Computed values

Crystal  Case  Theory  Remark  Result
reaction Ru(CH3NC(CH3)NCH2)(Me-amd)* → Ru(Me-amd)* + CH3NC(CH3)NCH2* on Ru(0001)  Me-amd: N,N'-dimethylacetamidinate  optB88-vdW//rev-vdW-DF2  this method puts whole depositions too far uphill  reaction energy with each species adsorbed separately 0.04 eV
bare Mo(110)  reaction MoF6 → MoF4* + F* + F*, 1.12 nm² cell  optB88-vdW//r2SCAN+rVV10  not checked against measurements  E(adsorbed products) − E(separated reactants), with the surface annealed -5.40 eV